DFT results

| Formula | Symmetry | Method | Result |
|---|---|---|---|
| potassium barium rhodium hydride KBa2RhH8 | P-3m1, #164 | r²SCAN | 3p orbital population per K atom (occupied states) 6.0; centre of gravity of the occupied K 3p states with respect to the top of the valence band -14.59 eV; 5p orbital population per Ba atom (occupied states) 6.0; centre of gravity of the occupied Ba 5p states with respect to the top of the valence band -12.78 eV; 4d orbital population per Rh atom (occupied states) 8.3; centre of gravity of the occupied Rh 4d states with respect to the top of the valence band -2.71 eV |
| Li2Mo3S4 | P1 | r²SCAN | 4d orbital population per Mo atom (occupied states) 5.2; centre of gravity of the occupied Mo 4d states with respect to the top of the valence band -2.54 eV; 3p orbital population per S atom (occupied states) 4.7; centre of gravity of the occupied S 3p states with respect to the top of the valence band -3.95 eV |
| niobium silicide Nb5Si4 | P63/mcm, #193 | r²SCAN | 4d orbital population per Nb atom (occupied states) 4.4; E_F-referenced center of mass of the occupied Nb 4d partial DOS -2.99 eV; 3p orbital population per Si atom (occupied states) 2.7; E_F-referenced center of mass of the occupied Si 3p partial DOS -3.95 eV |
| cesium gadolinium cadmium sulfide CsGdCdS3 | Cmcm, #63 | r²SCAN+rVV10 | 5p orbital population per Cs atom (occupied states) 6.0; centre of gravity of the occupied Cs 5p states with respect to the top of the valence band -7.47 eV; 5d orbital population per Gd atom (occupied states) 1.8; 4f orbital population per Gd atom (occupied states) 7.1; centre of gravity of the occupied Gd 4f states with respect to the top of the valence band -3.93 eV; 4d orbital population per Cd atom (occupied states) 10 |